Formula, Space group, Functional, Remark, Result
Re3Pd5, Pmm2, MACE-MPA-0 (machine-learned potential), without LO-TO splitting, maximum zone-center phonon frequency (no LO-TO splitting) 198 cm^-1
trigonal ZrGeCSi, P3m1, PET-OMAD-S (machine-learned potential), -, bulk elastic modulus 98 GPa